Simulation summary

gas-phase reaction CH3CHNC(CH3)NC(CH2)CH3 → CH3CHNCNC(CH2)CH3 + CH3 by a collision-limit estimate on ωB97M(2)//PBE0-D3(BJ) with Lindemann falloff (remark: not checked against measurements) → decadic logarithm of the maximum rate coefficient in s⁻¹ at 300 °C in 100 Pa of N2 -12.4